Task: estimate the r²SCAN result for the 121Sb Mössbauer spectrum of La2PdPt4Sb3 [P-4m2].
Answer: mean isomer shift against InSb 2.04 mm/s